First-principles data

Q: What does r2SCAN give for Hf on the Sr site in rock-salt SrO (1 in 16) (remark: doubtful)?
A: The total spin moment m_s of the cell is 0.430 μ_B and the maximum site-projected spin moment is 0.020 μ_B.

Task: estimate the r2SCAN+rVV10 result for Ir substituting for Si (site 2 of 2) in FeSi2 in Cmce (1 in 16) (remark: doubtful).
Answer: total spin moment m_s of the cell 1 μ_B and maximum site-projected spin moment 1.362 μ_B

Task: estimate the r2SCAN+rVV10 result for Co on the Si site in BaSi2 in P4332 (1 in 32).
Answer: total spin moment m_s of the cell 1 μ_B and maximum site-projected spin moment 1.190 μ_B

Task: estimate the PBEsol result for the neutral Ga vacancy in GaAl3P3Sb in P3m1 (32-atom cell) (remark: doubtful: the moment doesn't fit the electron count, so bands are partly filled on this k-mesh).
Answer: total spin moment m_s of the cell 0.778 μ_B and maximum site-projected spin moment 0.239 μ_B

Task: estimate the BLYP result for a neutral Ba interstitial in Ba2SrCaSe4 in P2/m (32-atom cell) (remark: doubtful: a missing or small moment may come from starting with too little spin, or none).
Answer: total spin moment m_s of the cell 0.000 μ_B and maximum site-projected spin moment 0.000 μ_B

Task: estimate the r2SCAN+rVV10 result for La substituting for Sr in Sr2RuTlO6 in C2/m (1 in 6) (remark: not the ground state).
Answer: total spin moment m_s of the cell 8 μ_B and maximum site-projected spin moment 1.637 μ_B

Q: What does r2SCAN give for Cu substituting for W in scheelite-type BaWO4 in I41/a (12.5% Cu)?
A: The total spin moment m_s of the cell is 5 μ_B and the maximum site-projected spin moment is 1.109 μ_B.

Task: estimate the r2SCAN+rVV10 result for a neutral Mn vacancy in Ba3Mn2WO9 in P-3m1 (30-atom cell).
Answer: total spin moment m_s of the cell 9 μ_B and maximum site-projected spin moment 2.693 μ_B